{"formula": "trigonal Sc₂GeSb₂Te₇", "sg": "P-3m1, #164", "xc": "SCAN+rVV10", "formation energy per atom [eV/atom]": -0.6}
{"formula": "Zr3AgZn2", "sg": "P4/mmm", "xc": "LDA", "remark": "doubtful: it relaxed to a cell whose proportions differ from the given one's by over 8%", "formation energy per atom [eV/atom]": -0.2}
{"formula": "CsLiTe", "sg": "P4/nmm", "xc": "rSCAN", "formation energy per atom [eV/atom]": -1.2}
{"formula": "tetragonal WRuCu₂", "sg": "I4/mmm, #139", "xc": "r²SCAN+rVV10", "formation energy per atom [eV/atom]": 0.2}
{"formula": "orthorhombic ordered Mg₀.₈₇₅Hg₀.₁₂₅O", "sg": "Pmmm, #47", "xc": "PBEsol+D3(BJ)", "remark": "doubtful: it includes the strain energy of another functional's geometry", "formation energy per atom [eV/atom]": -2.7}
{"formula": "monoclinic ordered Fe₂Pt₂Al₀.₅Ga₀.₅", "sg": "P2/m, #10", "xc": "MACE-MPA-0 (machine-learned potential)", "formation energy per atom [eV/atom]": -0.4}
{"formula": "hexagonal TaAu₂", "sg": "P6₃/mmc, #194", "xc": "HSE", "formation energy per atom [eV/atom]": 0.1}
{"formula": "SrMgZn2H8", "sg": "Cmmm", "xc": "r²SCAN", "formation energy per atom [eV/atom]": -0.1}